Computed values

ordered Hg₀.₅Zn₀.₅S (space group R3m) / PBEsol+D3(BJ) / electron effective mass: 0.07 m_e